Simulation summary

Calculations on a tetragonal MoRh5Ga4(101) slab in P4/mmm (slab thickness = 11.3 Å) with hybrid DFT (HSE06) yield a work function φ of 3.74 eV. With DFT-PBEsol, we obtain for a trigonal BaSbAs(11-20) slab in P3m1 (slab thickness = 12.0 Å) a work function φ of 3.28 eV. Calculations on the (001) surface of MnAlSi in P4/nmm (11.4 Å film) with optB86b-vdW+SOC yield a work function φ of 4.78 eV. Calculations on a rhombohedral Pt2NiIn4(10-11) slab in R-3m (slab thickness = 10.9 Å) with DFT-PBEsol yield a work function φ of 4.14 eV. Calculations on a tetragonal NbRu2Al(110) slab in P4/mmm (slab thickness = 6.5 Å) with r2SCAN+rVV10 yield a work function φ of 4.75 eV. With r2SCAN+D4, we obtain for an orthorhombic Au2Zn3(100) slab in Fdd2 (slab thickness = 6.9 Å) a work function φ of 4.64 eV. With r2SCAN+D4, we obtain for a rhombohedral In3Se2(10-11) slab in R-3m (slab thickness = 3.5 Å) (remark: doubtful) a work function φ of 4.14 eV. Calculations on a 2D form of monoclinic Zr2TaTe6 in C2/m (thickness of 2 layers) with MS1 yield a work function φ of 4.71 eV. With hybrid DFT (HSE06), we obtain for the (11-20) surface of Sc2SeS in R3m (9.1 Å film) a work function φ of 3.16 eV. With r2SCAN+SOC, we obtain for an orthorhombic Hf2MoZn2(100) slab in Cmmm (slab thickness = 3.6 Å) a work function φ of 3.53 eV. With DFT-PBEsol, we obtain for an orthorhombic ZrMoSi(001) slab in Pnma (slab thickness = 4.1 Å) a work function φ of 4.27 eV. Calculations on a tetragonal WRu3(100) slab in I4/mmm (slab thickness = 5.7 Å) with DFT (r2SCAN) yield a work function φ of 4.72 eV.